Computed values

Sr6AsP2At3 in C2/m (+1% uniaxial strain along [100]) was studied in PBEsol (remark: doubtful), where its hole conductivity effective mass (directional harmonic mean) equals 0.597 m0.
thiourea (CH4N2S) in Pnma (+2.4% uniaxial strain along [001], other dimensions held) was studied in rVV10, where its hole conductivity effective mass (directional harmonic mean) equals 1.322 m0, its E_strain equals 0.491 meV atom⁻¹ and its uniaxial stress (tension positive) equals 0.579 GPa.
SO2 in Aea2, orthorhombic was studied in r²SCAN+D3(BJ), where its hole conductivity effective mass (directional harmonic mean) equals 1.850 m0.
W3Se2Te4 in P3m1, trigonal (uniaxially strained by -1.6% along [1-100]) was studied in rev-vdW-DF2, where its hole conductivity effective mass (directional harmonic mean) equals 0.685 m0, its E_strain equals 2.930 meV atom⁻¹ and its uniaxial stress (tension positive) equals -2.386 GPa.
PbLa2MgO6 in R-3, rhombohedral was studied in PBEsol (remark: doubtful), where its hole conductivity effective mass (directional harmonic mean) equals 1.780 m0.
CI3F3Si in C2/m, monoclinic (under an applied pressure of 3 GPa) was studied in r²SCAN+D3(BJ)+SOC, where its hole conductivity effective mass (directional harmonic mean) equals 1.301 m0.
Cu2TlRbH4 in F-43m, cubic (at the lattice parameters of RbKCu2H4) was studied in r²SCAN-L, where its hole conductivity effective mass (directional harmonic mean) equals 0.455 m0.
Within rev-vdW-DF2, NbBiSn2O6 in R3, rhombohedral (uniaxially strained by +1.5% along [11-20]) is found to have a hole conductivity effective mass (directional harmonic mean) of 0.680 m0, an E_strain of 1.250 meV atom⁻¹ and a uniaxial stress (tension positive) of 1.535 GPa.
MnCdSe2 in Cm, monoclinic (under biaxial strain of -1.6% in the (001) plane) was studied in PBEsol (remark: doubtful), where its hole conductivity effective mass (directional harmonic mean) equals 0.408 m0.
Within LDA, AgKC2 in P4_2/mmc, tetragonal (remark: doubtful: it relaxed to a cell whose proportions differ from the given one's by over 8%) is found to have a hole conductivity effective mass (directional harmonic mean) of 1.443 m0.
MgCdO2 in I-42d, tetragonal was studied in PBEsol, where its hole conductivity effective mass (directional harmonic mean) equals 0.810 m0.
Li3AsO4 in P-43n (+3% biaxial strain in the (001) plane) was studied in r²SCAN, where its hole conductivity effective mass (directional harmonic mean) equals 1.878 m0, its median of the energy distribution of optical transitions equals 10.71 eV, its E_strain equals 8.054 meV atom⁻¹ and its average of the two in-plane principal stresses (tension taken as positive) equals 4.275 GPa.
Li2Ca2STeF2 in P4mm, tetragonal was studied in GLLB-SC, where its hole conductivity effective mass (directional harmonic mean) equals 0.596 m0.
AlGaN2 in Cm, monoclinic (-2.4% (001) biaxial strain, out-of-plane dimension fixed) was studied in PBEsol, where its hole conductivity effective mass (directional harmonic mean) equals 0.630 m0, its E_strain equals 19.46 meV atom⁻¹ and its average of the two in-plane principal stresses (tension taken as positive) equals -12.30 GPa.
Within TASK, wurtzite GaAs in P63mc (+3% biaxial strain in the (11-20) plane) is found to have a hole conductivity effective mass (directional harmonic mean) of 0.140 m0. In experiments on unstrained GaAs (zinc blende, F-43m), the hole mass is 0.5 m_e.
Within r²SCAN, CsGeTaS5 in P-1, triclinic (under an applied pressure of 2 GPa) (remark: doubtful) is found to have a hole conductivity effective mass (directional harmonic mean) of 0.661 m0.